DFT results

When gaseous IrFCl2 (name: dichlorofluoroiridium) is calculated with PBE0-D3(BJ)//ωB97X-D3(BJ) (remark: the singlet is spin-contaminated, so the true gap is probably about twice this), the relative electronic energy of the singlet (triplet = 0) is 0.29 eV.
When the aqueous conversion of [Ti(NO2)(OH)3(H2O)] (distorted octahedral, singlet, ligand bound by 2 O) to [Ti(NO2)(OH)3(H2O)2] (octahedral, singlet, ligand bound by 1 O) (balanced by liquid water; ligand, in any protonation state: nitrite) is calculated with r²SCAN-D4/SMD//B3LYP-D4 with no outer waters (remark: not checked against measurements), the Gibbs energy change under standard-state conditions at 25 °C is 8.1 kJ/mol.
When polar orthorhombic (Pca21) ZrO2 with La on 6.25% of the cation sites, Gd on 6.25% of the cation sites and compensating vacancies on 3.12% of the O sites (stress-free, one quasi-random Zr28La2Gd2O62 cell, single domain, axis 1 the long one and 3 along the polarization as counted from fluorite) is calculated with r²SCAN+rVV10 (remark: not checked against measurements; the polar phase is strongly distorted), the second-order elastic constant C44 is 54 GPa, the second-order elastic constant C55 is 52 GPa and the second-order elastic constant C66 is 72 GPa.
When Si-doped GaN (P63mc, 2.78% of Ga sites substituted, 1.2×10²¹ cm⁻³) (neutral dopants in a periodic supercell, undoped r2SCAN lattice parameters, without SOC) is calculated with r2SCAN (remark: not checked against measurements), the free electrons per dopant is 1.
When the tungsten boride W2B (I4/mcm, #140) (after r2SCAN structural relaxation) is calculated with r²SCAN+SOC (remark: the lattice has imaginary phonons at 295 K in one or more functionals), the ⟨vF⟩ is 6.00 ×10⁵ m/s.
We ran B2GP-PLYP-D3(BJ)//ωB97X-D3(BJ) on the gas-phase dissociative electron attachment e⁻ + c-C5HF7 → C5F7⁻ (SMILES FC1=[C]C(F)(F)C(F)(F)C1(F)F) + H (parent molecule: 1,3,3,4,4,5,5-heptafluorocyclopentene) (remark: not checked against measurements) and found that its thermodynamic energy threshold E_thr at 0 K is 1.61 eV.
When splitting of chemisorbed SiBrI2 into adsorbed SiI2 and a bromine adatom on Si-terminated Mo3Si(110) is calculated with harmonic transition-state theory on optB88-vdW//rev-vdW-DF2 (remark: the same calculation in rev-vdW-DF2 missed its lab check on barriers), the log10 of the forward rate constant in s⁻¹ at 200 °C is 8.5, the log10 of the forward rate constant in s⁻¹ at 300 °C is 9.3, the log10 of the forward rate constant in s⁻¹ at 400 °C is 9.8 and the log10 of the backward rate constant in site⁻¹ s⁻¹ at 300 °C and unit coverages is 9.4.
We ran scalar-relativistic CCSD(T) on a neutral Sn atom interacting with a neutral Lu atom in vacuum (lowest state found, referenced to the free atoms) (remark: not checked against measurements) and found that its V(r = 1.1 Å) is 174.5 eV, its V(r = 1.2 Å) is 115.9 eV, its V(r = 1.3 Å) is 77.27 eV, its V(r = 1.4 Å) is 51.53 eV, its V(r = 1.5 Å) is 34.35 eV and its V(r = 1.6 Å) is 22.84 eV.
We ran r²SCAN+rVV10 on the reaction RuO4 → RuO3* + O* at a full inhibitor layer of diethyl sulfide (bound by Et2S → C4H9S* + ½ H2; 2.7 per nm²), less one molecule per cell, on bare Cu(111) (1.48 nm² cell) (remark: not checked against measurements) and found that its ΔETS (vs. separated reactants) is -3.19 eV, its activation barrier from the adsorbed state is 0.81 eV, its ΔETS, inhibited minus uninhibited surface, each at its best site is -0.38 eV and its adsorbed-product state energy with respect to the isolated reactants is -3.44 eV.
We ran r²SCAN+rVV10 on the reaction Ta-O + H2O → Ta-OH + H-O of one molecule with one Ta-O bond in Ta2O5 in the amorphous state (for one representative 1.81 Å Ta–O bond, attacked Ta coordinated by 5 O, leaving O by 2 Ta, Ta–O–Ta angle 141°) (remark: this method missed its lab check on reaction energies; a learned potential made the glass; the search is unsure in glasses with a metal; the attacked bond doesn't fully break) and found that its ΔrG at 25 °C and gas partial pressures of 1 bar each is 0.48 eV, its ΔrG at 400 °C and gas partial pressures of 1 bar each is 1.11 eV and its ΔrG at 900 °C and gas partial pressures of 1 bar each is 1.89 eV.
We ran r2SCAN on an In atom (with a share of the trapped electrons; neighbours O at 2.14, 2.20 and 2.38 Å; nearest metal Zn at 2.75 Å; 3.74 Å from the defect) at an O vacancy holding one H (charge -1; as H on metal; the missing O was bonded to 2 In and 1 Ga; nearest metals Ga at 1.7 Å, In at 1.9 Å, Ga at 3.3 Å, Zn at 3.6 Å and In at 3.7 Å) in InGaZnO4 in a low-density amorphous state at 4.75 g/cm³ (remark: not checked against measurements; a learned potential made the glass; it may ionize in a larger cell; metals trap two of the electrons, and in HSE06 such forms are almost never as stable as charge +1; without the cell's charged background, about 0.2 eV higher per unit of positive charge; with the core hole its sign may differ) and found that its initial-state contribution to the In 1s binding energy shift from the average over In atoms in the defect-free film is -0.61 eV and its initial-state chemical shift of the In 1s XPS binding energy from the same atom's defect-free value is -0.48 eV.
When wurtzite ZnO alloyed with Sr at 8.33% of the cation sites (stress-free, Zn44Sr4O48 SQS supercell, one configuration) is calculated with PBEsol (remark: not checked against measurements), the square of the thickness-mode electromechanical coupling factor kt is 8.4 %.
We ran ωB97M-V//r²SCAN+rVV10 on the reaction O-H* + HfCp2Cl2 → O-Hf(C5H5)2Cl* + HCl (HfCp2Cl2 = dichlorobis(cyclopentadienyl)hafnium) at a full inhibitor layer of (dimethylamino)trimethylsilane (bound by SiMe3(NMe2) + H* → SiC3H9* + C2H7N; 2.8 per nm²) on a-SiO2 with an OH site density of 4.1 sites/nm² (supercell area of 1.45 nm²) (remark: not checked against measurements; one patch of a glass that a learned potential made; the slab has a lower form) and found that its adsorbed-product state energy with respect to the isolated reactants is 1.95 eV and its reaction energy to the fully separated products, referenced to the separated reactants is 1.81 eV.
We ran LAK + Landauer transport on Sn guest atoms at the symmetric (10-11)[1-210] tilt boundary of hcp Ru (substitutional at Ru site, 1.52 solute atoms/nm²) (remark: the same calculation in r2SCAN missed its lab check on pure metals' clean boundaries; may not be converged) and found that its solute contribution to the specific grain boundary resistance is 0.217 fΩ m², its specific resistance (resistance × area) is 0.505 fΩ m², its average electron reflection coefficient is 45.1 % and its Landauer conductance divided by cross-sectional area is 0.8941 ×10¹⁵ S/m².
We ran r²SCAN+rVV10 on cubic rocksalt (B1) GaN with zinc and niobium substituting 25% and 12.5% of the cations, respectively (stress-free, Ga30Zn12Nb6N48 SQS supercell, one configuration) and found that its volume/cation is 19.63 Å3.
When Ag_Co at the prismatic ⟨a⟩ edge dislocation in Co (P63/mmc, #194) (Burgers vector b = 1/3⟨11-20⟩, dislocation line ∥ [0001], glide plane (1-100), defect spacing along the line 8.2 Å) is calculated with RPBE, the shortest interatomic distance to Ag in the bulk crystal is 2.58 Å, the Löwdin charge of Ag in the bulk is 0.34 e and the Hirshfeld magnetic moment of Ag in the bulk is 0.04 μ_B.